Simulation summary

Calculations on PtZnBa3O6 (space group R-3c, #167) with r²SCAN yield a specific isochoric heat capacity cv at T = 298 K of 0.303 J g⁻¹ K⁻¹. Calculations on LiAsO3 (space group C2/c, #15) with r²SCAN yield a specific isochoric heat capacity cv at T = 298 K of 0.686 J g⁻¹ K⁻¹. Calculations on Be2RbPH2 (space group Cmcm, #63) with r²SCAN yield a specific isochoric heat capacity cv at T = 298 K of 0.641 J g⁻¹ K⁻¹. Calculations on CoGa2S4 (space group I-4) with r²SCAN yield a specific isochoric heat capacity cv at T = 298 K of 0.474 J g⁻¹ K⁻¹.